DFT results

r²SCAN ΔSCF on r²SCAN+rVV10 geometries gives a surface Zn atom (bonded to 3 O, and to Cl of the adsorbate; level with the adsorbate-free surface's top heavy atom; one of 2 alike) beside intact adsorbed HfCl4 on bare wurtzite ZnO(10-10) (coverage 0.75 per nm²) (remark: its lab check passed, but had no case like this) a core-level Zn 2p3/2 binding-energy shift (relative to the substrate's own line) of 0.35 eV, an initial-state part of the Zn 2p3/2 shift (relative to the substrate's own line) of 0.29 eV and a final-state (screening) part of the Zn 2p3/2 shift (relative to the substrate's own line) of 0.06 eV.